{"compound": "rutile germanium dioxide", "space_group": "P42/mnm", "system": "-2% uniaxial strain along [110]", "method": "r²SCAN", "E(ε) − E(0) [meV per atom]": 5.622, "σ (uniaxial, tension positive) [GPa]": -9.913}
{"compound": "TaIr5Al4", "space_group": "P4/mmm", "method": "PBEsol", "volume [A^3/atom]": 13.8}
{"compound": "Cd2Hg2ZnS5", "space_group": "I-4m2", "system": "-1.5% biaxial strain in the (001) plane", "method": "vdW-DF-cx", "volume [A^3/atom]": 24.2}
{"compound": "RbLiWO4", "space_group": "I-4", "system": "-3.6% uniaxial strain along [001], other dimensions held", "method": "HSE06", "remark": "without LO-TO splitting", "highest Γ-point phonon frequency [cm-1]": 987}
{"compound": "ilmenite NiTiO3", "space_group": "R-3", "system": "-1.5% uniaxial strain along [0001], other dimensions held", "method": "B3LYP", "remark": "not the ground state", "largest local spin magnetic moment μ_spin [Bohr magnetons]": 1.707, "E(ε) − E(0) [meV per atom]": 2.085, "σ (uniaxial, tension positive) [GPa]": -4.334, "observed": "unstrained NiTiO3 (R-3): ordered moment = 2.3 μB (for Ni, neutron diffraction)"}
{"compound": "Cu7P", "space_group": "Fm-3m", "method": "GFN1-xTB (tight binding)", "Voigt–Reuss–Hill shear modulus [GPa]": 18.06, "Hill-averaged Young's modulus [GPa]": 50.80, "stiffness matrix element C11 [GPa]": 103.3, "stiffness matrix element C12 [GPa]": 84.19, "stiffness matrix element C44 [GPa]": 27.62, "ν (Hill average)": 0.406}
{"compound": "ordered In0.25Al0.75As", "space_group": "P-43m", "system": "+1.6% uniaxial strain along [001], other dimensions held", "method": "PBEsol", "calculated electronic band gap [eV]": 1.17}
{"compound": "Be2Zn2SeS3", "space_group": "C2", "method": "r2SCAN+D3(BJ)", "electron effective mass [m_e]": 0.38}
{"compound": "KRb3Cl4F4", "space_group": "Amm2", "method": "r²SCAN", "volume [A^3/atom]": 24.1}
{"compound": "TaRh4Al5", "space_group": "P4/mmm", "method": "r2SCAN+rVV10", "average DOS within approximately ±0.2 eV of the Fermi level [states/eV per atom]": 0.283}
{"compound": "Ca3In2O6", "space_group": "I4/mmm", "system": "at 6 GPa", "method": "r2SCAN+SOC", "volume [A^3/atom]": 13.8}
{"compound": "Fr2WOCl5", "space_group": "I4mm", "system": "+1% biaxial strain in the (001) plane", "method": "PBEsol", "lowest optical phonon frequency at Γ (imaginary shown as negative) [cm-1]": 20.78}
{"compound": "LaTaGe", "space_group": "P4/nmm", "method": "optB86b-vdW", "average DOS within approximately ±0.2 eV of the Fermi level [states/eV per atom]": 0.730}
{"compound": "LuBrI2", "space_group": "P21/m", "system": "+0.75% biaxial strain in the (010) plane", "method": "r2SCAN+D3(BJ)", "volume [A^3/atom]": 37.3}
{"compound": "Ru5Ge", "space_group": "P-3m1", "method": "PET-OMat-S (machine-learned potential)", "remark": "without LO-TO splitting", "highest Γ-point phonon frequency [cm-1]": 221}
{"compound": "LaPtIn3", "space_group": "I4mm", "system": "-2% biaxial strain in the (001) plane", "method": "HISS", "average DOS within approximately ±0.2 eV of the Fermi level [states/eV per atom]": 0.389, "E(ε) − E(0) [meV per atom]": 2.333, "average in-plane stress (σ_xx + σ_yy)/2 (tensile > 0) [GPa]": -0.557}